H_O in a-SnZnO (Sn:Zn = 1:2) by HISS (remark: a learned potential made the glass; not checked against measurements) => standard deviation over sites of the reaction energy per H for filling the vacancy from H₂ gas, charge state 0 empty and +1 filled, Fermi level at the CBM 0.33 eV, standard deviation over sites of the reaction energy per H for filling the vacancy from H₂ gas, charge state +2 empty and +1 filled, Fermi level at the CBM 0.48 eV